Computed values

Q: What does DFT (PBEsol) give for P at the Mo position in tetragonal MoSi₂ (remark: not checked against measurements)?
A: The relaxation volume is 6.2 Å³, the slope of the formation energy with tensile biaxial strain in the (001) plane is -132 meV/%, the slope of the formation energy with tensile strain under uniaxial stress along [100] (minimum over orientations) is -80 meV/% and the slope of the formation energy with tensile strain under uniaxial stress along [100] (maximum over orientations) is -18 meV/%.

Q: What does DD-r2SCAN give for N on Si's site in diamond cubic Si in Fd-3m (in its lowest form at each charge)?
A: The relaxation volume (charge 0) is -18.6 Å³, the slope of the formation energy with tensile biaxial strain in the (001) plane (charge 0) is 145 meV/%, the slope of the formation energy with tensile strain under uniaxial stress along [110] (charge 0, minimum over orientations) is 7 meV/% and the slope of the formation energy with tensile strain under uniaxial stress along [110] (charge 0, maximum over orientations) is 129 meV/%.

Q: What does HSE06 hybrid DFT give for N at the O position in monoclinic ZrO₂ (most stable configuration of each charge state) (remark: not checked against measurements)?
A: The relaxation volume (charge +2, Fermi level at the valence band top) is 3.6 Å³ and the relaxation volume (charge +2, Fermi level at the conduction band bottom) is 2.4 Å³.

Q: What does HSE06 hybrid DFT give for Ta on In's site in bixbyite In2O3 in Ia-3 (in its lowest form at each charge) (remark: not checked against measurements)?
A: The relaxation volume (charge +2, Fermi level at the valence band top) is -1.9 Å³, the relaxation volume (charge +2, Fermi level at the conduction band bottom) is 10.0 Å³, the slope of the formation energy with tensile biaxial strain in the (001) plane (charge +2, Fermi level at the valence band top, minimum over orientations) is 16 meV/%, the slope of the formation energy with tensile biaxial strain in the (001) plane (charge +2, Fermi level at the valence band top, maximum over orientations) is 26 meV/%, the slope of the formation energy with tensile strain under uniaxial stress along [110] (charge +2, Fermi level at the valence band top, minimum over orientations) is 6 meV/% and the slope of the formation energy with tensile strain under uniaxial stress along [110] (charge +2, Fermi level at the valence band top, maximum over orientations) is 9 meV/%.

Q: What does r2SCAN meta-GGA give for Ge at the Y position complexed with an Y monovacancy in cubic Y₂O₃ (ground-state configuration along the migration path) (remark: a rival form or path lies close; not checked against measurements)?
A: The relaxation volume (charge -2, Fermi level at the valence band top) is -4.1 Å³ and the relaxation volume (charge -2, Fermi level at the conduction band bottom) is -12.8 Å³.

Task: estimate the HSE06 hybrid DFT result for N on O's site in HfSiO4 in I41/amd (in its lowest form at each charge) (remark: not checked against measurements).
Answer: relaxation volume (charge 0) 2.6 Å³

Q: What does HSE06 hybrid DFT give for a native Hf interstitial in monoclinic HfO₂ in #14 (most stable configuration of each charge state) (remark: not checked against measurements)?
A: The relaxation volume (charge +3, Fermi level at the valence band top) is 18.7 Å³ and the relaxation volume (charge +3, Fermi level at the conduction band bottom) is 18.9 Å³.

Q: What does DD-r2SCAN give for N at the C position complexed with O at the C position in 4H-SiC in #186 (most stable configuration of each charge state) (remark: not checked against measurements)?
A: The relaxation volume (charge -1, Fermi level at the valence band top) is 4.9 Å³, the relaxation volume (charge -1, Fermi level at the conduction band bottom) is 4.5 Å³, the slope of the formation energy with tensile biaxial strain in the (001) plane (charge -1, Fermi level at the valence band top) is -250 meV/%, the slope of the formation energy with tensile strain under uniaxial stress along [100] (charge -1, Fermi level at the valence band top, minimum over orientations) is -162 meV/% and the slope of the formation energy with tensile strain under uniaxial stress along [100] (charge -1, Fermi level at the valence band top, maximum over orientations) is -56 meV/%.

Q: What does DFT (PBEsol) give for a C interstitial defect in alpha-Co (ground-state configuration along the migration path) (remark: the same calculation in RPBE missed its lab check)?
A: The relaxation volume is 6.0 Å³.

Task: estimate the r2SCAN meta-GGA result for Cl migration by the interstitial mechanism in TiSi2 in Fddd (at rest Cl takes a site of Si and pushes that atom out, with a the shortest axis and c the longest, at the highest saddle for diffusion within the (010) plane, Cl next to 6 Si and 2 Ti, host Si displaced off the lattice sites) (remark: rough, from a coarse k-mesh).
Answer: relaxation volume 24.2 Å³

Task: estimate the r2SCAN meta-GGA result for Hᵢ migration in AlTi₂N in #194 (at the highest-energy saddle point for 3D diffusion, H coordinated by 1 N) (remark: rough, from a coarse k-mesh).
Answer: relaxation volume 2.8 Å³

Task: estimate the r2SCAN meta-GGA result for a substitutional Mg atom in Ag in #225 (remark: the same calculation in PBEsol missed its lab check).
Answer: relaxation volume 0.6 Å³, slope of the formation energy with tensile biaxial strain in the (111) plane -4 meV/% and slope of the formation energy with tensile strain under uniaxial stress along [100] -1 meV/%

Q: What does r2SCAN meta-GGA give for a native Zr interstitial in ZrAl₃ in #139 (D023-type, most favourable hollow-site position identified, excluding dumbbell configurations)?
A: The relaxation volume (128-site supercell) is 29.1 Å³.

Q: What does r2SCAN meta-GGA give for Li at the Ru position in B2 AlRu in #221 (remark: not checked against measurements)?
A: The relaxation volume is 1.6 Å³, the slope of the formation energy with tensile biaxial strain in the (001) plane is -24 meV/% and the slope of the formation energy with tensile strain under uniaxial stress along [100] is -8 meV/%.

Task: estimate the r2SCAN meta-GGA result for the V_Ir–H complex in AlIr in #221 (H with 1 Ir and 4 Al neighbors) (remark: the real crystal is probably full of vacancies, unlike this ideal one; rough, from a coarse k-mesh).
Answer: relaxation volume -3.3 Å³

Q: What does HSE06 hybrid DFT give for F on O's site next to interstitial H in Si2N2O in Cmc21 (in its lowest form at each charge) (remark: not checked against measurements)?
A: The relaxation volume (charge -2, Fermi level at the valence band top) is 2.6 Å³, the relaxation volume (charge -2, Fermi level at the conduction band bottom) is -15.9 Å³, the slope of the formation energy with tensile biaxial strain in the (001) plane (charge -2, Fermi level at the valence band top) is 19 meV/% and the slope of the formation energy with tensile strain under uniaxial stress along [100] (charge -2, Fermi level at the valence band top) is 4 meV/%.

Q: What does r2SCAN meta-GGA give for an Al-on-Ni antisite defect in Al₃Ni₅ in #65 (4-fold Wyckoff position with ..2/m symmetry, setting with a < b)?
A: The relaxation volume (128-site supercell) is 5.9 Å³.

Q: What does HSE06 hybrid DFT give for F at the O position complexed with a H interstitial defect in α-quartz SiO₂ in #154 (most stable configuration of each charge state) (remark: not checked against measurements)?
A: The relaxation volume (charge 0) is 26.6 Å³, the slope of the formation energy with tensile biaxial strain in the (001) plane (charge 0) is -103 meV/%, the slope of the formation energy with tensile strain under uniaxial stress along [100] (charge 0, minimum over orientations) is -65 meV/% and the slope of the formation energy with tensile strain under uniaxial stress along [100] (charge 0, maximum over orientations) is -23 meV/%.

Q: What does r2SCAN meta-GGA give for interstitial Ga in rutile SnO2 in P42/mnm (in the lowest form on its migration path) (remark: not checked against measurements)?
A: The relaxation volume (charge +3, Fermi level at the valence band top) is 9.9 Å³ and the relaxation volume (charge +3, Fermi level at the conduction band bottom) is 35.6 Å³.

Q: What does DD-r2SCAN give for an Al monovacancy complexed with a H interstitial defect in theta-Al₂O₃ (most stable configuration of each charge state) (remark: not checked against measurements)?
A: The relaxation volume (charge 0) is -0.7 Å³.

Task: estimate the HSE06 hybrid DFT result for an O monovacancy in ZnGaInO₄ in #10 (chemically ordered cations, lowest-energy relaxed structure in each charge state) (remark: not checked against measurements).
Answer: relaxation volume (charge +2, Fermi level at the valence band top) 9.0 Å³, relaxation volume (charge +2, Fermi level at the conduction band bottom) 16.4 Å³, slope of the formation energy with tensile biaxial strain in the (001) plane (charge +2, Fermi level at the valence band top) 118 meV/% and slope of the formation energy with tensile strain under uniaxial stress along [100] (charge +2, Fermi level at the valence band top) 3 meV/%

Task: estimate the r2SCAN meta-GGA result for Ni on Mo's site in Mo in Im-3m.
Answer: relaxation volume (216-site supercell) -4.4 Å³, distance from the defect atom to the nearest Mo atom 2.74 Å and Bader charge of the Ni defect atom -0.45 e

Q: What does RPBE give for Sn at the Cu position in C16 Al₂Cu (remark: not checked against measurements)?
A: The relaxation volume is 20.5 Å³, the slope of the formation energy with tensile biaxial strain in the (001) plane is -108 meV/% and the slope of the formation energy with tensile strain under uniaxial stress along [100] is -35 meV/%.

Q: What does r2SCAN meta-GGA give for Al vacancy in Al3Nb in I4/mmm (site of multiplicity 2 and symmetry 4/mmm, D022 structure)?
A: The relaxation volume (108-site supercell) is -2.3 Å³.